{"compound": "reaction Al(dmap)I2* → Al(dmap)I* + I* on Al-terminated NiAl(100)", "system": "dmap: 1-dimethylamino-2-propoxide", "method": "rev-vdW-DF2", "remark": "this method missed its lab check; no saddle, as the path falls straight to the products", "energy of the proposed path's top above the adsorbed reactant [eV]": 0.06, "energy of the proposed path's top relative to the gas-phase reactant [eV]": -2.87}
{"compound": "reaction Ir(EtCp)(chd)* → Ir(EtCp)* + chd* on Ir(211)", "system": "chd: 1,3-cyclohexadiene", "method": "r2SCAN+rVV10//rev-vdW-DF2", "remark": "the same calculation in rev-vdW-DF2 missed its lab check; an adsorbate's ring lies on the surface, and has nearly left its metal; no saddle was found on the path", "energy of the proposed path's top above the adsorbed reactant [eV]": 0.81}